Computed values

According to DFT-r2SCAN, As1 Ca2 Cu1 Ge1 Zn1 (P-6m2) has an energy given off on taking up N2 of 1.89 eV per molecule and a mass that the first step takes up as N2 of 1.2 %.
According to DFT-r2SCAN, Au4 Cu2 O3 (R-3m) has a formation energy of -0.30 eV per atom.